Computed values

* Ba3AlO4F [I4/mcm]: GGA-PBEsol atomic volume 16.5 Å^3/atom
* Ca2MnS3 [P-3m1]: DD-PBE0 (remark: not the ground state) computed VBM–CBM gap 2.12 eV
* rhombohedral LaGaO3 [R-3c]: MS0 formation energy from the elements -2.89 eV/atom
* SbB4N5 [I-4]: MS-PBEl CBM effective mass 0.55 m_0
* Ag2FeCuP2O8 [P-4], on the lattice of Ag2FeCuAs2O8: DFT-LDA magnetic moment per atom 0.32 μB/atom
* Fe3Co4Si [I4/mmm]: r²SCAN formation energy from the elements -0.32 eV/atom
* ZnCoS2 [P-4m2], using the ZnCoSe2 cell parameters: TASK magnetic moment per atom 0.00 μB/atom
* Ti5SSe9 [P3m1]: rVV10 formation energy from the elements -1.12 eV/atom
* TiNi5 [C2/m]: r²SCAN mean distance between the titanium site and the 12 closest atoms 2.518 Å
* ZrCoGe [Pnma], [010] axis strained by +2%, remaining dimensions unchanged: HSE computed VBM–CBM gap 0.00 eV
* Si3NbO8 [Cmmm]: r²SCAN (remark: doubtful: it relaxed to a cell whose proportions differ from the given one's by over 8%) electronic density of states near the Fermi level (within about 0.4 eV) 0.118 states/eV per atom
* Ta8Cr [I4/mmm]: DFT-LDA atomic volume 16.5 Å^3/atom
* MnCo4Ga3 [P4/mmm]: GGA-PBEsol ρ 9.109 g/cm^3, average nearest-neighbor distance ⟨d_NN⟩ 2.447 Å, a-axis lattice constant 2.846 Å, lattice parameter c 11.25 Å, mean distance between the manganese site and the 8 closest atoms 2.437 Å
* ZnWO4 [P2/c], biaxially strained by +2% in the (010) plane, cell otherwise fixed: r²SCAN mean in-plane stress (negative in compression) 7.114 GPa
* MgCdZn4Se6 [P3m1]: GGA-PBEsol CBM effective mass 0.10 m_0
* RuCo5 [Cmmm]: DFT-LDA (remark: doubtful: it includes the strain energy of another functional's geometry) formation energy from the elements 0.19 eV/atom